{"formula": "TiRhPtAu", "sg": "I-4m2", "case": "Ga substituting for Au, 1 in 8", "xc": "DFT-PBEsol", "density of states within about 0.4 eV of the Fermi level [states/eV per atom]": 0.548}
{"formula": "Pt4S3Te5", "sg": "P3m1", "case": "Se substituting for Te (site 2 of 5), 1 in 20", "xc": "r2SCAN+rVV10", "density of states within about 0.4 eV of the Fermi level [states/eV per atom]": 0.331}
{"formula": "Y₅As₃", "sg": "P-31m", "xc": "hybrid DFT (HSE06)", "density of states within about 0.4 eV of the Fermi level [states/eV per atom]": 0.577}
{"formula": "Ga₄AgBa₂Ge₃", "sg": "C222", "case": "Zn substituting for Ga (site 1 of 3), 1 in 12", "xc": "DFT-PBEsol", "density of states within about 0.4 eV of the Fermi level [states/eV per atom]": 0.342}
{"formula": "tetragonal cesium superoxide", "case": "K substituting for Cs, 1 in 8", "xc": "DFT (r2SCAN)", "density of states within about 0.4 eV of the Fermi level [states/eV per atom]": 1.458}
{"formula": "Nb₂Ti₃C₂N₃", "sg": "I4/mmm", "case": "P substituting for N (next to 2 Nb and 4 Ti), 1 in 15", "xc": "hybrid DFT (HSE06)", "density of states within about 0.4 eV of the Fermi level [states/eV per atom]": 0.294}
{"formula": "AlV₁₅", "sg": "Pm-3m", "case": "neutral missing vanadium atom (site 1 of 4), 32-atom cell", "xc": "hybrid DFT (HSE06)", "density of states within about 0.4 eV of the Fermi level [states/eV per atom]": 0.930}
{"formula": "Ti4GaN2", "sg": "Cmcm", "case": "Cd substituting for Ga, 1 in 6", "xc": "hybrid DFT (HSE06)", "density of states within about 0.4 eV of the Fermi level [states/eV per atom]": 0.334}
{"formula": "Y₂Ge", "sg": "P31m", "xc": "hybrid DFT (HSE06)", "density of states within about 0.4 eV of the Fermi level [states/eV per atom]": 0.867}
{"formula": "Mg3ZrAu2", "sg": "Pmc21", "case": "neutral Zr-on-Mg antisite (next to 5 Au, 4 Mg and 4 Zr), 24-atom cell", "xc": "HLE17", "density of states within about 0.4 eV of the Fermi level [states/eV per atom]": 0.616}
{"formula": "LaSc2NO2", "sg": "P-3m1", "xc": "DFT-PBEsol", "density of states within about 0.4 eV of the Fermi level [states/eV per atom]": 0.263}
{"formula": "GaAlAg₄", "sg": "P321", "xc": "r2SCAN-L", "density of states within about 0.4 eV of the Fermi level [states/eV per atom]": 0.295}
{"formula": "InAu₁₄Pd", "sg": "Amm2", "case": "neutral H interstitial, 32-atom cell", "xc": "DFT (LDA)", "density of states within about 0.4 eV of the Fermi level [states/eV per atom]": 0.285}
{"formula": "Mg3ZrPt2", "sg": "Pmc21", "case": "neutral Mg vacancy (next to 8 Mg, 5 Pt and 2 Zr), 24-atom cell", "xc": "DFT (LDA)", "density of states within about 0.4 eV of the Fermi level [states/eV per atom]": 0.546}
{"formula": "corundum-type vanadium sesquioxide", "case": "H substituting for O, 1 in 24", "xc": "DFT-PBEsol", "remark": "doubtful: the cell isn't fully relaxed", "density of states within about 0.4 eV of the Fermi level [states/eV per atom]": 0.549, "spin polarisation near the Fermi level [%]": 14.73, "net spin moment of the cell [μB]": 16.13, "largest spin moment on one atom [μB]": 0.923}
{"formula": "Ru₃Cr", "sg": "Imm2", "xc": "hybrid DFT (HSE06)", "density of states within about 0.4 eV of the Fermi level [states/eV per atom]": 0.772}
{"formula": "V₃As₂", "sg": "P4/m", "case": "Bi substituting for As (8-fold site), 1 in 16", "xc": "DFT-PBEsol", "density of states within about 0.4 eV of the Fermi level [states/eV per atom]": 0.836, "spin polarisation near the Fermi level [%]": 4.33, "net spin moment of the cell [μB]": 2.237, "largest spin moment on one atom [μB]": 0.807}
{"formula": "TiZrGeSi₃", "sg": "C222₁", "case": "neutral antisite Zr on the Ge sublattice, 36-atom cell", "xc": "MGGAC", "density of states within about 0.4 eV of the Fermi level [states/eV per atom]": 0.378}
{"formula": "Al₄PtRu₃", "sg": "Pmmm", "case": "Ga substituting for Al (next to 6 Al, 2 Pt and 6 Ru), 1 in 16", "xc": "hybrid DFT (HSE06)", "density of states within about 0.4 eV of the Fermi level [states/eV per atom]": 0.280}
{"formula": "BiY₄As₂Se", "sg": "P2/m", "case": "Zr substituting for Y (next to 3 As, 2 Bi and 1 Se), 1 in 16", "xc": "DFT (r2SCAN)", "density of states within about 0.4 eV of the Fermi level [states/eV per atom]": 0.294}
{"formula": "Ti2CGe", "sg": "R-3m", "case": "neutral Ge-on-Ti antisite, 28-atom cell", "xc": "rMS-RPBEl", "density of states within about 0.4 eV of the Fermi level [states/eV per atom]": 0.451}
{"formula": "AlRu₆Nb₂Ti₃", "sg": "Pmm2", "case": "neutral missing Nb atom (site 1 of 2), 24-atom cell", "xc": "vdW-DF2", "remark": "doubtful: the average over energy may be far from the value at the Fermi level itself, and can even change the other way", "density of states within about 0.4 eV of the Fermi level [states/eV per atom]": 0.401}
{"formula": "Hf2Pt3", "sg": "Fmmm", "xc": "DFT (LDA)", "density of states within about 0.4 eV of the Fermi level [states/eV per atom]": 0.474}
{"formula": "CuMg₇O₈", "sg": "P4/mmm", "case": "neutral missing Mg atom (site 3 of 4), 32-atom cell", "xc": "hybrid DFT (HSE06)", "remark": "doubtful: a missing or small moment may come from starting with too little spin, or none", "density of states within about 0.4 eV of the Fermi level [states/eV per atom]": 0.006}
{"formula": "Co₂La₂GeSi", "sg": "P4mm", "case": "Ga substituting for Ge, 1 in 4", "xc": "DFT-PBEsol", "remark": "doubtful: the average over energy may be far from the value at the Fermi level itself, and can even change the other way", "density of states within about 0.4 eV of the Fermi level [states/eV per atom]": 0.735, "spin polarisation near the Fermi level [%]": 10.65}
{"formula": "Au₂Mg₂Ca", "sg": "I4/mmm", "xc": "rSCAN", "density of states within about 0.4 eV of the Fermi level [states/eV per atom]": 0.415}
{"formula": "PtNb₂Ti", "sg": "P4₂/mmc", "case": "Pd substituting for Pt, 1 in 8", "xc": "DFT (r2SCAN)", "density of states within about 0.4 eV of the Fermi level [states/eV per atom]": 0.824}
{"formula": "LaTi2Zn9", "sg": "R-3m", "case": "Zr substituting for Ti, 25% Zr", "xc": "r2SCAN+rVV10", "density of states within about 0.4 eV of the Fermi level [states/eV per atom]": 0.400, "spin polarisation near the Fermi level [%]": -11.44, "net spin moment of the cell [μB]": 5.894, "largest spin moment on one atom [μB]": 1.447}
{"formula": "SnAl₃V₁₂", "sg": "Fm-3", "xc": "hybrid DFT (HSE06)", "density of states within about 0.4 eV of the Fermi level [states/eV per atom]": 0.892, "highest zone-centre vibration of the computed cell [cm⁻¹]": 405.6}
{"formula": "PtCa₂SrBa", "sg": "P4/mmm", "case": "neutral B interstitial, 30-atom cell", "xc": "DFT (r2SCAN)", "density of states within about 0.4 eV of the Fermi level [states/eV per atom]": 0.774}
{"formula": "Co₃Ru₃MoW", "sg": "P-6m2", "case": "Fe substituting for Ru, 1 in 9", "xc": "WC", "density of states within about 0.4 eV of the Fermi level [states/eV per atom]": 0.984}
{"formula": "manganese aluminum (MnAl)", "sg": "Pm-3m", "case": "Li substituting for Mn, 1 in 16", "xc": "BEEF-vdW", "density of states within about 0.4 eV of the Fermi level [states/eV per atom]": 0.910, "spin polarisation near the Fermi level [%]": -68.53, "net spin moment of the cell [μB]": 28.56, "largest spin moment on one atom [μB]": 2.383}